Simulation summary

When a (010)-oriented monoclinic YScN2 surface [C2/m] (thickness t = 5.0 Å) is calculated with HSEsol (remark: doubtful: the step to a band edge, which was taken from another method's bands, may not hold here), the electron affinity is 2.5 eV. When B substituting for C (next to 3 Nb and 3 Ti) in TiNb3Al2C2 [P3m1] (1 in 8) is calculated with PBEsol (remark: doubtful: it includes the strain energy of another functional's geometry), the substitutional energy is 0.9 eV.